First-principles data

- Co₃(C₄O₄)₂(OH)₂ [C2/m]: r²SCAN V/N 14 A^3/atom
- NaCuBr₄ [P2₁/c]: r2SCAN+rVV10 electron effective mass along a direction 6° from the reciprocal axis c* 0.63 m₀, conduction-band effective mass at 6° from the a axis 0.97 m₀, effective mass of electrons along the crystallographic b axis 2.4 m₀
- Sc4PdPt5 [C2/m]: r²SCAN Sc–Pt nearest-neighbor distance 2.69 Å, Pd–Pt nearest-neighbor distance 2.70 Å
- GdMg₂Ag [Fm3̄m]: r²SCAN unscreened Drude plasma energy 2.91 eV, energy of the lowest-lying plasmon 11.23 eV, solar absorptivity of the opaque material 46 %, luminous transmittance of a 10 nm thick film 31 %, mean interband ε″ (800–2500 nm) 31
- Zr₃Zn₃Ga₂ [Cmcm]: r²SCAN Vzz at the Ga nucleus 5.13 ×10²¹ V/m², EFG asymmetry parameter η at the Ga site 0.24, magnitude of the Ga quadrupole coupling constant 21.2 MHz, highest ν_NQR(Ga) 10.7 MHz
- K4(H3AsO4)(HSO4)2(SO4) [P-1]: r²SCAN V/N 14 A^3/atom
- Cr2V4O13 [P21/c]: r2SCAN+U net magnetization 0.0 μ_B/atom
- Ba3Cr2WO9 [P63/mmc]: r2SCAN+U shifted to the HSE06 gap direct optical absorption onset E_onset at 1 μm⁻¹ 3.45 eV, calculated onset–gap separation (E_onset − E_gap) 0.18 eV, direct optical absorption onset E_onset at 10 μm⁻¹ 3.65 eV, α_direct at λ = 589 nm 0.00 per μm, ideal PCE at 0.5 μm absorber thickness (direct transitions only) 1.5 %
- Zr₅AlSb₂ [I4/mcm]: r²SCAN K0 117 GPa
- LaNi₉In₂ [P4/mbm]: r²SCAN V/N 14 A^3/atom
- LaRh₂Cu₄ [I4/mmm]: r²SCAN average atomic basin volume of lanthanum from Bader analysis 19.2 Å³, average atomic basin volume of rhodium from Bader analysis 17.4 Å³, average atomic basin volume of copper from Bader analysis 13.1 Å³
- LaCoSi₂ [R3̄m]: r²SCAN V/N 18 A^3/atom
- La2PtAu3Sn4 [P-4m2]: r²SCAN D(EF) 0.46 per eV per atom
- Na₂PuAgSb₂ [Pmc2₁]: r2SCAN+rVV10 formation energy from the elements -0.6 eV/atom
- Sc₃ZnIn₂ [P4/mmm]: r²SCAN modulus of rigidity 39.7 GPa, Young's modulus 101 GPa, Poisson's ratio 0.28, density 5.67 g/cm3, bulk modulus (K) 75.7 GPa, AU 2.8
- MnVO₄ [Cm]: r2SCAN+U Weiss temperature θW 102 K
- Ti₃GeC [Cmcm]: r²SCAN Ti–C nearest-neighbor distance 2.12 Å, Ti–Ge nearest-neighbor distance 2.65 Å
- LaTiNbO₆ [Pna2₁]: r²SCAN La 5d electron count per atom (filled states) 1.1, centroid of the occupied La 5d PDOS (E_VBM = 0) -2.59 eV, La 4f electron count per atom (filled states) 0.2, centroid of the occupied La 4f PDOS (E_VBM = 0) -1.54 eV, Ti 3d electron count per atom (filled states) 1.9, centroid of the occupied Ti 3d PDOS (E_VBM = 0) -2.80 eV
- FrCaAlF₆ [Imma]: r²SCAN hole eff. mass (b direction) 5.5 m₀, c-axis hole mass mh,c 11 m₀, m*h,a 26 m₀
- YSb₃O₉ [Cmcm]: r2SCAN + spin-orbit coupling band gap Eg including spin-orbit coupling (r2SCAN) 2.46 eV
- K₂PdAs₂ [Cmcm]: r2SCAN+rVV10 dE_g/dP -87.4 meV/GPa, calculated volumetric deformation potential of the energy gap 2.20 eV, calculated slope of the minimum direct gap vs. ln(V/V0) 1.61 eV, bulk modulus (K) 25.2 GPa
- C15H20O4 [P21]: r2SCAN+rVV10 mean net atomic charge of C from Bader analysis 0.23 e, mean net atomic charge of H from Bader analysis 0.06 e, mean net atomic charge of O from Bader analysis -1.19 e
- ScNiSn3 [Cmmm]: r²SCAN plasma frequency 3.52 eV, RMS Fermi velocity 5.76 ×10⁵ m/s, interconnect figure of merit ρλ 24.8 ×10⁻¹⁶ Ω m², minimum plasma frequency 1.83 eV, largest intraband plasma frequency 4.13 eV, ρλ along the most favorable axis 17.9 ×10⁻¹⁶ Ω m²
- Y₃Ni [Pnma]: r²SCAN m(Ni) 0.08 μB